Within DFT-HSE06, the (110) face of Ir₂Sn₃ (space group C2/c) (10.3 Å film) is found to have a work function of 4.49 eV.
Within PET-OMat-S (machine-learned potential), a neutral Ag-on-Ru antisite in RuAgCuO4 (space group Imma) (28-atom cell, from the pure elements) is found to have a defect formation energy of 2.34 eV.
Within mBEEF, the (010) face of AlInTe₃ (space group P2₁/c) (12.2 Å film) is found to have an electron affinity of 4.75 eV.
Within DFT-r2SCAN, a neutral phosphorus vacancy (VP) (site 1 of 4) in As₂Nb₃P₄Ta₃ (space group Imm2) (48-atom cell) is found to have a density of states within about 0.4 eV of the Fermi level of 0.263 states/eV per atom.
The (010) face of Al₆Fe₅Ni (space group Cmmm) (12.1 Å film) was studied in MS-PBEl (remark: doubtful), where its work function equals 4.55 eV.
The (010) face of CsMgTe₂Tl (space group C2/m) (7.0 Å film) was studied in AM05, where its ionization potential equals 3.74 eV.
The (10-10) face of NTi₃Zn (space group P6₃/mmc) (19.6 Å film) was studied in OFR2, where its density of states within about 0.2 eV of the Fermi level equals 0.609 states/eV per atom.
Within PET-MAD-S 1.6 (machine-learned potential), the (11-20) face of CGeV₂ MAX phase (7.4 Å film) is found to have a surface energy of 2.52 J/m².
Within WC, neutral indium on the antimony site (InSb) in Au₂InSb (space group P-6m2) (32-atom cell, from the pure elements) (remark: doubtful: it includes the strain energy of another functional's geometry) is found to have a defect formation energy of -0.52 eV.
Al₃Cu₄ (space group R-3) was studied in DFT-HSE06, where its density of states within about 0.4 eV of the Fermi level equals 0.135 states/eV per atom.
The (010) face of ordered InAs₀.₂₅Sb₀.₇₅ (space group C2/m) (6.2 Å film) was studied in DFT (LDA) (remark: doubtful: it includes the strain energy of another functional's geometry), where its surface energy equals 0.65 J/m².
ordered Ta₀.₇₅Nb₀.₂₅Co₂Al (space group Pm-3m) was studied in DFT-PBEsol, where its net moment equals 0.49 μB per atom.